r2SCAN on HSE06 geometries predicts that a Mg–Zn defect pair (Mg$_{\mathrm{Al}}$–Zn$_{\mathrm{Al}}$) in alpha-Al$_2$O$_3$ (charge -1, spin 1/2, about C1 symmetry, nucleus: O with 3 Al at 1.82 to 1.96 Å and 1 Mg at 2.09 Å, 2.73 Å from the atom with the most spin) (remark: HSE06, which gave the structure, may spread the hole too far; in a test radical the isotropic part was over 25% off the all-electron value) has an isotropic ¹⁷O hyperfine coupling a of -10.2 MHz and an axial ¹⁷O hyperfine coupling b (A∥ = a + 2b) of -11.5 MHz.